Ba4AuZn in P4/mmm / r²SCAN+rVV10 / unscreened free-electron (Drude) plasma energy: 2.89 eV / minimum unscreened plasma energy over polarizations: 1.97 eV / lowest volume plasmon energy Ep: 7.98 eV / −ε′/ε″ (633 nm): 0.57 / absorptance averaged over the solar spectrum in the opaque limit: 45 % / visible light transmission (VLT) through a 10 nm film: 47 %
Ac2NTeF in I-4m2 / r²SCAN+rVV10 / hole effective mass in the ab plane: 0.85 m_0
RhPtSi in F-43m / r2SCAN / elastic stiffness constant C11: 439 GPa / elastic stiffness constant C12: 130 GPa / elastic stiffness constant C44: 56.2 GPa
YInTe2 in P2/m / r²SCAN+rVV10 / dNN(Y–Te): 3.08 Å / dNN(In–Te): 3.16 Å
VIr2Pd in Ama2 / r2SCAN / elastic stiffness constant C44: 163 GPa / elastic stiffness constant C55: 104 GPa / elastic stiffness constant C66: 119 GPa
Mg6Ga2Al in C2/m / r2SCAN / D(EF): 0.36 per eV per atom
Ir2GaAl in Fm-3m / r2SCAN / dNN(Ir–Al): 2.61 Å / dNN(Ir–Ga): 2.61 Å
ErH3 in Fm-3m / r2SCAN / D(EF): 0.063 per eV per atom